Q: What does rev-vdW-DF2//r²SCAN+rVV10 give for Mo(CO)6 adsorbed on a full inhibitor layer of bis(dimethylamino)dimethylsilane (bound by SiMe2(NMe2)2 + H* → SiC4H12N* + C2H7N; 1.8 per nm²), less one molecule per cell, on amorphous Al2O3 with 7.2 OH per nm² (1.11 nm² cell) (remark: not checked against measurements; one patch of a glass that a learned potential made; the slab has a lower form)?
A: The molecular adsorption energy (negative if bound) is -0.63 eV.

Task: estimate the rev-vdW-DF2//r²SCAN+rVV10 result for HfCl4 adsorbed on a full inhibitor layer of methanethiol (bound by MeSH → CH3S* + ½ H2; 6.1 per nm²), less one molecule per cell, on bare Cu(111) (1.48 nm² cell) (remark: not checked against measurements; the inhibitors move aside, over an unknown barrier).
Answer: molecular adsorption energy (negative if bound) -1.53 eV

Q: What does optB88-vdW//r²SCAN+rVV10 give for Hf(NO3)4 adsorbed on dimerized Si(100)-(2×1) surface saturated with one H atom per dimer atom (1.18 nm² periodic slab model) (remark: not checked against measurements; a lower, reacted state exists)?
A: The molecular adsorption energy (negative if bound) is -0.74 eV.

Q: What does ωB97M-V//r²SCAN+rVV10 give for MoO2Cl2 adsorbed on amorphous Ta2O5 with 4.7 OH per nm² (1.27 nm² cell) (remark: not checked against measurements; includes a surface proton's move; one patch of a glass that a learned potential made; the slab has a lower form)?
A: The molecular adsorption energy (negative if bound) is -1.62 eV.

Task: estimate the optB88-vdW//r²SCAN+rVV10 result for tricarbonyl(trimethylenemethane)ruthenium adsorbed on a full inhibitor layer of butylphosphonic acid (bound by BuPO3H2 → PC4H10O3* + ½ H2; 5.9 per nm²) on clean Mo(110) (1.54 nm² periodic slab model) (remark: not checked against measurements).
Answer: molecular adsorption energy (negative if bound) -0.44 eV

Task: estimate the ωB97M-V//r²SCAN+rVV10 result for H2O adsorbed on a full inhibitor layer of benzenethiol (bound by PhSH + NH2* → C6H5S* + NH3; 3.4 per nm²) on amorphous Si₃N₄ with surface densities of 4.3 NH₂ and 4.3 NH per nm² (1.16 nm² periodic slab model) (remark: r2SCAN+rVV10 missed its lab check on layers' densities and losses; one patch of a glass that a learned potential made; the slab has a lower form).
Answer: molecular adsorption energy (negative if bound) -0.25 eV

Q: What does optB88-vdW//r²SCAN+rVV10 give for tetrakis(tert-butoxo)hafnium adsorbed on a full inhibitor layer of butanal (bound by butanal → C4H7O* + ½ H2; 3.8 per nm²) on clean Ru(0001) (1.57 nm² periodic slab model) (remark: not checked against measurements)?
A: The molecular adsorption energy (negative if bound) is -1.38 eV.

Q: What does rev-vdW-DF2//r²SCAN+rVV10 give for TiCl4 adsorbed on a full inhibitor layer of bis(dimethylamino)dimethylsilane (bound by SiMe2(NMe2)2 → SiC4H12N* + C2H6N*; 1.1 per nm²), less one molecule per cell, on TiN (100), bare (1.78 nm² periodic slab model) (remark: not checked against measurements; its electronic state is in doubt)?
A: The molecular adsorption energy (negative if bound) is -3.97 eV.

Task: estimate the optB88-vdW//r²SCAN+rVV10 result for ZrCl4 adsorbed on a full inhibitor layer of (dimethylamino)trimethylsilane (bound by SiMe3(NMe2) + H* → SiC3H9* + C2H7N; 2.8 per nm²), less one molecule per cell, on non-crystalline SiO₂ with 4.1 surface OH groups per square nanometer (1.45 nm² periodic slab model) (remark: not checked against measurements; one patch of a glass that a learned potential made; the slab has a lower form).
Answer: molecular adsorption energy (negative if bound) -0.99 eV

Q: What does HSE06-D3(BJ)//r²SCAN+rVV10 give for HfCl4 adsorbed on non-crystalline TiO₂ with 4.1 surface OH groups per square nanometer (1.46 nm² periodic slab model) (remark: not checked against measurements; one patch of a glass that a learned potential made)?
A: The molecular adsorption energy (negative if bound) is -2.34 eV.

Task: estimate the optB88-vdW//r²SCAN+rVV10 result for tetrakis(dimethylamido)hafnium adsorbed on a full inhibitor layer of thiophene (bound by thiophene → C4H4S*; 2.7 per nm²), less one molecule per cell, on clean W(110) (1.48 nm² periodic slab model) (remark: not checked against measurements).
Answer: molecular adsorption energy (negative if bound) -1.17 eV

Q: What does ωB97M-V//r²SCAN+rVV10 give for tricarbonyl(trimethylenemethane)ruthenium adsorbed on a full inhibitor layer of butanethiol (bound by BuSH + OH* → C4H9S* + H2O; 3.0 per nm²), less one molecule per cell, on hydroxylated m-ZrO₂(-111) slab carrying 4.5 bridging OH per nm² (1.33 nm² periodic slab model) (remark: not checked against measurements)?
A: The molecular adsorption energy (negative if bound) is -1.06 eV.

Q: What does optB88-vdW//r²SCAN+rVV10 give for PH3 adsorbed on non-crystalline HfO₂ with 6.7 surface OH groups per square nanometer (1.19 nm² periodic slab model) (remark: not checked against measurements; one patch of a glass that a learned potential made)?
A: The molecular adsorption energy (negative if bound) is -0.60 eV.

Q: What does rev-vdW-DF2//r²SCAN+rVV10 give for MoCl5 adsorbed on clean Pt(111) (1.07 nm² periodic slab model) (remark: this method missed its lab check on desorption; includes a change of the surface's moments; its electronic state is in doubt)?
A: The molecular adsorption energy (negative if bound) is -2.52 eV.

Task: estimate the r²SCAN+rVV10 result for MoO2Cl2 adsorbed on a full inhibitor layer of pyridine (bound by pyridine → C5H4N* + H*; 3.8 per nm²) on clean C54-TiSi₂(001) surface (1.57 nm² periodic slab model) (remark: not checked against measurements; it binds more strongly between the inhibitors; the adsorbed precursor is ionized, so this holds only at about one per cell; the slab has a lower form).
Answer: molecular adsorption energy (negative if bound) -1.35 eV